Calculated properties

With rev-vdW-DF2, we obtain for In3Sn (Pmmn) (remark: doubtful: it includes the strain energy of another functional's geometry) a formation energy of 0.01 eV per atom.
With HSE06, we obtain for CdZn4SeTe4 (R3m, no. 160) (ε_biax = +1.2% in the (10-10) plane) (remark: without LO-TO splitting) a highest zone-center phonon of 214 cm⁻¹.